orthorhombic HoScO₂Br₂ in Pmmn
functional: r2SCAN+rVV10
formation energy: -3.2 eV/atom

rhombohedral GdZnPO in R-3m
functional: r2SCAN+rVV10
density: 6.72 g/cm³
energy above competing phases: -77 meV/atom
cohesive energy: 5.17 eV/atom